Task: estimate the PET-MAD-S 1.6 (machine-learned potential) result for ZnAuPtPd in P4/mmm (superlattice with a 1 + 1 repeat).
Answer: elastic modulus C44 88.51 GPa, Poisson's ratio (Voigt–Reuss–Hill average) 0.334, longitudinal acoustic velocity (polycrystalline average) 3.923 km s⁻¹, isotropic aggregate V_S 1.960 km s⁻¹ and θ_D from elastic constants 263.8 K

Task: estimate the N12 result for Al3FeLa in Pm-3m.
Answer: volume per atom 18.6 Å^3/atom

Task: estimate the PET-MAD-S 1.6 (machine-learned potential) result for AgKCsF5 in Pmmm (superlattice with a 1 + 1 repeat).
Answer: volume per atom 19.9 Å^3/atom

Q: What does GGA-PBEsol give for Ta2LuYN4 in P-3m1 (superlattice with a 1 + 1 repeat)?
A: The calculated bandgap energy is 0.00 eV.

Q: What does SevenNet-0 (machine-learned potential) give for Ta2Nb2FePt in Cmme (1 + 1 superlattice)?
A: The heat of formation is -0.34 eV per atom.

Task: estimate the r²SCAN result for VTiB2 in P2_1/c (superlattice with a 2 + 2 repeat).
Answer: density 5.109 g/cm³, nearest-neighbor distance averaged over all atoms 2.020 Å, unit-cell parameter a 5.976 Å, cell length b 4.447 Å, c 5.892 Å and angle between the a and c axes of the conventional cell 90.00 °

Task: estimate the HSE06+D3(BJ) result for an isolated sheet of TaSe2 (bilayer, 180° twist, Se on top of Se).
Answer: density of states within about 0.2 eV of the Fermi energy 0.469 states/eV per atom

Q: What does MACE-MPA-0 (machine-learned potential) give for MgTaPt2 in P4/mmm?
A: The G_VRH is 73.81 GPa, the E_Hill is 190.5 GPa, the elastic modulus C11 is 265.0 GPa, the elastic modulus C12 is 97.67 GPa, the elastic modulus C13 is 116.9 GPa and the elastic modulus C33 is 185.1 GPa.

Q: What does r²SCAN+D3(BJ)-ATM give for Y6AlMgC2 in P4/mmm (superlattice with a 1 + 1 repeat)?
A: The calculated bandgap energy is 0.00 eV.

Q: What does GGA-PBEsol give for Cu2BeSiSe4 in Amm2?
A: The density of states within about 0.4 eV of the Fermi energy is 0.196 states/eV per atom.

Q: What does HSE06+D3 give for an isolated sheet of Te2As2S (bilayer, 180° twist, Te on top of S)?
A: The ionization potential is 5.05 eV.

Task: estimate the SCAN+rVV10 result for Sn2Ni3Cu3 in P-6m2 (superlattice with a 1 + 1 repeat).
Answer: volume per atom 13.0 Å^3/atom

Q: What does r²SCAN give for ordered In0.5Ga0.5As in P3m1 (superlattice with a 3 + 3 repeat)?
A: The θ_D from elastic constants is 284.1 K.

Task: estimate the HSE06 result for CsSbTe2 in R3m.
Answer: heat of formation -0.56 eV per atom

Q: What does r²SCAN give for ordered HfTa0.5Nb0.5Si in Pma2 (superlattice with a 1 + 1 repeat)?
A: The heat of formation is -0.70 eV per atom.

Task: estimate the r²SCAN result for Ag2Zn2FeHf in Imm2 (superlattice with a 1 + 1 repeat).
Answer: incompressibility 122 GPa